First-principles data

According to PBEsol on r2SCAN geometries, Ga_Ti substitutional defect in amorphous Ti38B25N37 (averaged over the different sites) (remark: not checked against measurements; a learned potential made the glass; some hops end in hardly any well; sites were chosen for an easy hop of the host's atom) has a vacancy exchange barrier with a neighboring Ti vacancy of 0.51 eV and a Q − Q_self for the vacancy hop, with Ti as the self-diffusing atom (barrier difference less binding) of -0.80 eV.
At the r²SCAN level, Zn_Ti substitutional defect in amorphous TiB2 (averaged over the different sites) (remark: not checked against measurements; a learned potential made the glass; sites were chosen for an easy hop of the host's atom) shows a vacancy exchange barrier with a neighboring Ti vacancy of 0.62 eV.